Task: estimate the PBE result for Nb4AsP3 (Fdd2).
Answer: relative energy E_rel (reference: Pmm2 ordering) 4.522 meV/atom

Task: estimate the PBEsol result for ordered Sn0.5Si0.5C (#156) (-2% uniaxial strain parallel to [0001]).
Answer: unit cell dimension a 3.333 angstrom, cell length c 16.08 angstrom, crystallographic density Dx 5.498 g/cc, average nearest-neighbor distance ⟨dNN⟩ 1.967 angstrom, minimum first-shell distance around Sn 2.085 angstrom and distance from Sn to its farthest first-shell neighbor 2.167 angstrom

Q: What does PBEsol give for TiNiSi2 (P4/mmm) (+1.5% biaxial strain in the (001) plane)?
A: The density of electronic states g(E) within roughly 0.2 eV on either side of the Fermi level is 0.471 states/eV per atom, the E_strain is 4.054 meV/atom and the average in-plane normal stress (+ tensile, − compressive) is 3.939 GPa.

Task: estimate the MACE-MPA-0 (machine-learned potential) result for Li2Cr2CS (#99).
Answer: polycrystalline shear modulus in the Voigt-Reuss-Hill approximation 25.38 GPa, isotropic Young's modulus in the Voigt–Reuss–Hill (VRH) scheme 65.84 GPa, C11 116.3 GPa, C12 27.72 GPa, C13 31.09 GPa and C33 80.15 GPa

Task: estimate the r2SCAN result for YGaAl2N4 (C2/m) (+0.5% uniaxial strain along [100]).
Answer: unit cell dimension a 10.24 angstrom, unit-cell edge length b 3.058 angstrom, cell length c 5.313 angstrom, crystallographic density Dx 5.442 g/cc, average nearest-neighbor distance ⟨dNN⟩ 2.052 angstrom and minimum first-shell distance around Al 1.970 angstrom

Q: What does MACE-MPA-0+D3(BJ) (machine-learned potential) give for ordered Cd2PbSe0.5S2.5 (#156)?
A: The E_form is -0.55 eV per atom.

Q: What does SevenNet-l3i5 (machine-learned potential) give for ZnSiAsSb (#160) ((0001) biaxial strain, ε = +0.5%)?
A: The volume per atom is 25.3 Å³/atom.

Task: estimate the PBE result for YSc2GaN4 (P4/mmm) (-1.5% biaxial strain in the (001) plane).
Answer: strain perpendicular to the (001) plane 1.082 %